DFT results

GW (G₀W₀@PBE) predicts that TiZrS4 (P3m1) (-0.75% uniaxial strain along [11-20]) has a computed band gap of 0.93 eV. DFT (PBEsol) predicts that trigonal In₃Ga₂AlSb₆ (P3m1, no. 156) has a volume of 31.7 Å³ per atom. DFT (PBEsol) predicts that Zr3N2 (R-3c) (-1.5% biaxial strain in the (10-10) plane) has a volume of 13.8 Å³ per atom. DFT (PBE) gives monoclinic WGeSi (Cm, no. 8) a density of states within about 0.4 eV of the Fermi level of 0.196 states/eV per atom.